Calculations on ordered Al$_{0.5}$Ga$_{1.5}$O$_3$ (Cm) with revPBE (remark: doubtful: it includes the strain energy of another functional's geometry) yield a ΔH$_{mix}$ relative to Al$_2$O$_3$ (C2/m) and Ga$_2$O$_3$ (C2/m) of 14.61 meV atom⁻¹.